Calculated properties

pentatungsten trisilicide (W5Si3) (space group I4/mcm), N at a vacancy of W near W on Si's site, replacing one 8h Si atom by r²SCAN + defect scattering theory (remark: not checked against measurements; spin-orbit coupling would change it) -> direction-averaged residual resistivity per atomic percent in the dilute limit 89.7 μΩ cm per at.%, a-axis residual resistivity per atomic percent in the dilute limit 87.8 μΩ cm per at.%, c-axis residual resistivity per atomic percent in the dilute limit 93.6 μΩ cm per at.%
hydroxylated monoclinic HfO2(-111), with 2.3 terminal OH, 2.3 bridging OH and 2.3 H2O per nm², Cl atom (bonded to Hf of the surface; accepting 3 H bonds from O) of reacted HCl (split into Cl (on Hf) and H (on O)), coverage 0.76 per nm² by PBEsol ΔSCF on r²SCAN+rVV10 geometries (remark: not checked against measurements; other products may be lower) -> Cl 2p3/2 XPS chemical shift referenced to the Cl atom bonded to H in the free HCl molecule -3.96 eV
oxygen vacancy with an added nitrogen atom near the interface of Al2O3 deposited on cation-terminated In0.5Ga0.5As(001), 0.1 Å into the In0.5Ga0.5As from interface 1, the upper cation-terminated (001) face of In0.5Ga0.5As against Al2O3 by TASK (remark: one site in one model; shallow levels aren't counted; includes a wider rearrangement of the stack) -> stable defect charge at EF − EV = 0, with EV that of In0.5Ga0.5As 1 e, thermodynamically stable charge state at EF = E_CBM in In0.5Ga0.5As -1 e
self-trapped holes (a peroxide at charge +2) in amorphous Ga-Zn oxide (Ga:Zn = 1:1), on atoms within a few Å of an O site at the top of the valence band, originally bonded to Ga at 1.85 Å, Zn at 1.92 Å, Zn at 2.04 Å by HISS (remark: a learned potential made the glass; not checked against measurements, and a related check on crystals missed; a single hole may be bound too weakly; one site in one model; a lower form of another sort isn't counted) -> U_eff -2.23 eV